Task: estimate the r2SCAN result for Cr4Ni (Fmmm, #69).
Answer: density of states N(E) averaged over approximately EF ± 0.2 eV 0.814 states/eV per atom

Q: What does HSE06 give for the (101) MnFe2Ni3 surface (P4/mmm, #123) (4.8 Å film)?
A: The density of states N(E) averaged over approximately EF ± 0.2 eV is 0.339 states/eV per atom, the electron spin polarization in an energy window around EF is -30.30 % and the largest local magnetic moment (spin contribution) is 4.097 Bohr magnetons.

Q: What does r2SCAN+SOC give for the (001) molybdenum disilicide surface (Pnma, #62) (16.7 Å film)?
A: The density of states N(E) averaged over approximately EF ± 0.2 eV is 0.163 states/eV per atom.

Q: What does PBEsol give for a (0001) film of TaRh3 (about 11 Å thick, with Ni for the outermost Rh)?
A: The density of states N(E) averaged over approximately EF ± 0.2 eV is 0.901 states/eV per atom.

Task: estimate the HSE06 result for a (10-10) film of Y3NiIn5 (about 13 Å thick (on the ordered crystal's own axes), with Ga for the outermost In).
Answer: density of states N(E) averaged over approximately EF ± 0.2 eV 0.385 states/eV per atom

Task: estimate the MS-B86bl result for the (0001) surface of Au2SnSb2 (R-3m) (8.0 Å film).
Answer: density of states N(E) averaged over approximately EF ± 0.2 eV 0.936 states/eV per atom

Task: estimate the r2SCAN result for Zr4NiGe (I422, #97).
Answer: density of states N(E) averaged over approximately EF ± 0.2 eV 1.095 states/eV per atom

Task: estimate the LDA result for BaAgGaGe2 (I-4m2, #119).
Answer: density of states N(E) averaged over approximately EF ± 0.2 eV 0.275 states/eV per atom

Task: estimate the LDA result for a sheet of VSn2S4Se2 (C2/m, #12) (1 layer).
Answer: density of states N(E) averaged over approximately EF ± 0.2 eV 0.556 states/eV per atom, electron spin polarization in an energy window around EF 79.65 % and largest local magnetic moment (spin contribution) 0.984 Bohr magnetons

Q: What does PBEsol give for the (100) Tb2B2C3 surface (Cmmm, #65) (6.6 Å film)?
A: The density of states N(E) averaged over approximately EF ± 0.2 eV is 2.174 states/eV per atom, the electron spin polarization in an energy window around EF is -82.43 % and the largest local magnetic moment (spin contribution) is 5.902 Bohr magnetons.

Q: What does PBEsol+SOC give for TiCoAl (I4mm)?
A: The density of states N(E) averaged over approximately EF ± 0.2 eV is 0.967 states/eV per atom.

Q: What does PBEsol give for the (100) Zr6AuAg surface (I4/mmm, #139) (6.7 Å film)?
A: The density of states N(E) averaged over approximately EF ± 0.2 eV is 1.613 states/eV per atom.

Q: What does HSE06 give for a (101) film of Nb2Cu (about 8 Å thick, with Li for the outermost Cu)?
A: The density of states N(E) averaged over approximately EF ± 0.2 eV is 0.675 states/eV per atom.

Q: What does rev-vdW-DF2 give for Pt4In (Imma)?
A: The density of states N(E) averaged over approximately EF ± 0.2 eV is 0.650 states/eV per atom.

Q: What does HSE06 give for the (001) Pd4Au2Cu5 surface (C2/m, #12) (11.6 Å film)?
A: The density of states N(E) averaged over approximately EF ± 0.2 eV is 0.243 states/eV per atom.

Q: What does HSE06 give for the (001) PtCuZn3 surface (C2/c, #15) (4.3 Å film) (remark: doubtful)?
A: The density of states N(E) averaged over approximately EF ± 0.2 eV is 0.300 states/eV per atom.

Q: What does optB86b-vdW give for the (101) surface of La2Cu2Ga (P4/mbm) (5.2 Å film) (remark: doubtful)?
A: The density of states N(E) averaged over approximately EF ± 0.2 eV is 0.883 states/eV per atom.

Q: What does r2SCAN give for FeCo5Zn2 (I4/mmm)?
A: The density of states N(E) averaged over approximately EF ± 0.2 eV is 0.528 states/eV per atom, the electron spin polarization in an energy window around EF is -43.84 % and the largest local magnetic moment (spin contribution) is 2.867 Bohr magnetons.

Task: estimate the r2SCAN result for the (100) In2GaTe3 surface (I4/mmm, #139) (6.4 Å film).
Answer: density of states N(E) averaged over approximately EF ± 0.2 eV 0.317 states/eV per atom

Q: What does PBEsol give for the (100) MgYSn2 surface (I4/mmm, #139) (6.8 Å film)?
A: The density of states N(E) averaged over approximately EF ± 0.2 eV is 0.488 states/eV per atom.

Task: estimate the HSE06 result for the (100) ordered WGe0.5Si1.5 surface (P21/m, #11) (9.1 Å film).
Answer: density of states N(E) averaged over approximately EF ± 0.2 eV 0.316 states/eV per atom

Q: What does PBEsol give for BaTeSe (Imm2, #44)?
A: The density of states N(E) averaged over approximately EF ± 0.2 eV is 0.185 states/eV per atom.

Task: estimate the r2SCAN+SOC result for the (100) AuCu2SiS4 surface (I-42m, #121) (13.4 Å film).
Answer: density of states N(E) averaged over approximately EF ± 0.2 eV 0.598 states/eV per atom

Q: What does PBEsol give for La3RhPt2In3 (P-62m)?
A: The density of states N(E) averaged over approximately EF ± 0.2 eV is 0.747 states/eV per atom.